According to DD-r2SCAN, the Mn_La defect in hexagonal La2O3 (P-3m1, No. 164) (in its lowest form at each charge) (remark: the supercell may bias an open shell's anisotropy; not checked against measurements) has a rate of change of formation energy with (001) in-plane biaxial tensile strain at charge 0 of -3 meV/%, a strain derivative of the defect formation energy for uniaxial stress along [100] (tensile strain positive), charge state 0, minimum over defect orientations of -41 meV/% and a dE_f/dε for uniaxial stress ∥ [100] (ε > 0 in tension, q = 0, max. over orientations) of 21 meV/%.
According to DD-PBE0 on r2SCAN geometries, an extra K atom in H-free amorphous silicon oxycarbide with 9% C (charge +1, Fermi level at mid-gap, mean over cells' lowest sites) (remark: not checked against measurements; the glass is a bond-switching model) has a solution energy with a gas-phase K atom as reference of -3.31 eV.